DFT results

the gas-phase dissociative electron attachment e⁻ + GaBr3(py) → GaBr2(py)⁻ (as loosely held pieces) + Br, py: pyridine
functional: r²SCAN-D4//ωB97X-D3(BJ)
remark: not checked against measurements
0 K thermochemical threshold energy: 1.49 eV

the gas-phase dissociative electron attachment e⁻ + SiH2I2 → SiHI2 + H⁻
functional: B2GP-PLYP-D3(BJ)//ωB97X-D3(BJ)
remark: not checked against measurements
0 K thermochemical threshold energy: 3.06 eV

gas-phase dissociative ionization e⁻ + Zr(OMe)4 → Zr(OMe)3 + OCH3⁺ (rearranged) + 2 e⁻
functional: ωB97M-V//ωB97X-D3(BJ)
remark: not checked against measurements
0 K thermochemical threshold energy: 11.99 eV

gas-phase electron-impact dissociative ionization GeFBr3 + e⁻ → Br⁺ + GeFBr2 + 2e⁻
functional: B2GP-PLYP-D3(BJ)//ωB97X-D3(BJ)
remark: not checked against measurements
0 K thermochemical threshold energy: 14.84 eV

SiF3SiF2⁺ formation from gas-phase Si2F6 (e⁻ + Si2F6 → SiF3SiF2⁺ + F + 2e⁻), parent molecule: hexafluorodisilane
functional: PBE0-D3(BJ)//ωB97X-D3(BJ)
remark: not checked against measurements
0 K thermochemical threshold energy: 14.92 eV

gas-phase electron-impact dissociative ionization PbS2 + e⁻ → S⁺ + PbS + 2e⁻
functional: ωB97M-V//ωB97X-D3(BJ)
remark: not checked against measurements
0 K thermochemical threshold energy: 12.20 eV

dissociative electron capture by gaseous AlHFCl to give AlFCl + H⁻
functional: PBE0-D3(BJ)//ωB97X-D3(BJ)
remark: not checked against measurements
0 K thermochemical threshold energy: 2.81 eV

gas-phase dissociative ionization e⁻ + CuEt → Cu⁺ + C2H5 + 2 e⁻
functional: r²SCAN-D4//ωB97X-D3(BJ)
remark: not checked against measurements
0 K thermochemical threshold energy: 10.48 eV

dissociative electron attachment to gas-phase Ru(NH2)2 forming NH2⁻ and Ru(NH2)
functional: r²SCAN-D4//ωB97X-D3(BJ)
remark: not checked against measurements; a ground state's spin is unsure
0 K thermochemical threshold energy: 2.67 eV

the gas-phase dissociative ionization e⁻ + In(NMe3) → In + NMe3⁺ + 2 e⁻
functional: PBE0-D3(BJ)//ωB97X-D3(BJ)
remark: not checked against measurements
0 K thermochemical threshold energy: 7.98 eV

the gas-phase dissociative ionization e⁻ + ZrF4(C2H4) → ZrF3(C2H4)⁺ + F + 2 e⁻
functional: ωB97M-V//ωB97X-D3(BJ)
remark: not checked against measurements
0 K thermochemical threshold energy: 13.09 eV

gas-phase electron-impact dissociative ionization AuF2 + e⁻ → F⁺ + AuF + 2e⁻
functional: B2GP-PLYP-D3(BJ)//ωB97X-D3(BJ)
remark: not checked against measurements; includes a large, rough spin-orbit shift; an electronic state is unsure
0 K thermochemical threshold energy: 20.28 eV